First-principles data

Task: estimate the DFT (PBE) result for FeCo2BSn [P4/mmm].
Answer: net magnetic moment μ 0.28 Bohr magnetons per atom

Q: What does DFT (PBEsol) give for CoNiCu [P3m1]?
A: The net magnetic moment μ is 0.70 Bohr magnetons per atom.

Task: estimate the r²SCAN+rVV10 result for MnCoPdNi [Pmmm].
Answer: net magnetic moment μ 1.65 Bohr magnetons per atom

Q: What does DFT (PBEsol) give for VCo3 intermetallic [I4/mmm]?
A: The net magnetic moment μ is 0.47 Bohr magnetons per atom.

Task: estimate the revPBE result for CuNiMnIn intermetallic [P4/nmm] ((1+1) SL).
Answer: net magnetic moment μ 0.97 Bohr magnetons per atom

Q: What does RPBE give for Cs2V2I3Br3 [P-6m2] ((1+1) SL)?
A: The net magnetic moment μ is 0.60 Bohr magnetons per atom.

Q: What does DFT (PBEsol) give for titanium chromium nitride (TiCrN2) [P4/nmm] ((4+4) SL) (remark: not the ground state)?
A: The net magnetic moment μ is 0.55 Bohr magnetons per atom.

Q: What does DFT (PBE) give for CeCu2SiGe [I4mm]?
A: The net magnetic moment μ is 0.09 Bohr magnetons per atom.

Q: What does RPBE give for cobalt manganese titanium antimonide (Co4Mn2TiSb) [P4/mmm] ((1+1) SL)?
A: The net magnetic moment μ is 1.36 Bohr magnetons per atom.

Task: estimate the DFT-LDA result for AlZnFe2Co4 intermetallic [P4/mmm] ((1+1) SL).
Answer: net magnetic moment μ 1.12 Bohr magnetons per atom

Q: What does r2SCAN meta-GGA give for Mn3Cu3Sn2 intermetallic [P-6m2] ((1+1) SL)?
A: The net magnetic moment μ is 1.39 Bohr magnetons per atom.

Task: estimate the DFT (PBEsol) result for strontium iron oxide (SrFeO2) [P4/mmm].
Answer: net magnetic moment μ 0.74 Bohr magnetons per atom

Task: estimate the LDA (VWN) result for YFeNi3Pt intermetallic [P-6m2].
Answer: net magnetic moment μ 0.61 Bohr magnetons per atom

Task: estimate the LAK result for SrEuTl4 [P-6m2] (1 + 1 superlattice).
Answer: net magnetic moment μ 1.18 Bohr magnetons per atom

Q: What does DFT (PBEsol) give for iron cobalt boride (FeCoB2) [Amm2]?
A: The net magnetic moment μ is 0.16 Bohr magnetons per atom.

Task: estimate the LDA (VWN) result for C15 HfCo2.
Answer: net magnetic moment μ 0.17 Bohr magnetons per atom